DFT results

Ba₄N₂I in R-3m / r2SCAN+rVV10 / area fraction of the dominant facet family in the Wulff shape 56 % / energy of formation of a 5 nm nanocrystal -0.922 eV/atom
Sc4Ti2C4NBr in P-3m1 / r2SCAN / area fraction of the dominant facet family in the Wulff shape 72 % / elongation of the Wulff polyhedron 1 / ECS sphericity 0.57 / energy of formation of a 5 nm nanocrystal -1.025 eV/atom
PtAu₂ in P-3m1, face: (0 0 1) / r2SCAN+rVV10 (remark: 46% if the elements aren't told apart) / area fraction of the dominant facet family in the Wulff shape 28 %
ordered Rb₀.₅Na₀.₂₅Li₀.₂₅CaI₃ in C2/m / r2SCAN+rVV10 (remark: with most of the surface rearranged) / area fraction of the dominant facet family in the Wulff shape 61 % / equilibrium morphology flatness 3.45 / elongation of the Wulff polyhedron 1.06 / energy of formation of a 5 nm nanocrystal -1.656 eV/atom
Mg3S8 in R-3 / r2SCAN+rVV10 (remark: with most of the surface rearranged) / area fraction of the dominant facet family in the Wulff shape 52 % / equilibrium morphology flatness 1
Ta₂Nb₂C₃As₂ in P-3m1 / r2SCAN / area fraction of the dominant facet family in the Wulff shape 93 % / elongation of the Wulff polyhedron 1
KTlZn2(BO3)2 in P-1 / r2SCAN / area fraction of the dominant facet family in the Wulff shape 75 % / equilibrium morphology flatness 4.88 / elongation of the Wulff polyhedron 1.4 / energy of formation of a 5 nm nanocrystal -1.934 eV/atom
La₂ScZrN₄ in Imma / r2SCAN (remark: 100% if the elements aren't told apart) / area fraction of the dominant facet family in the Wulff shape 67 %